Crystal  Space group  Method  Remark  Highest phonon wavenumber at q = 0 (without LO–TO splitting) [1/cm]
hexagonal Fe<sub>3</sub>Pt<sub>2</sub>  P6<sub>3</sub>/mmc  DFT-PBEsol  without LO-TO splitting  230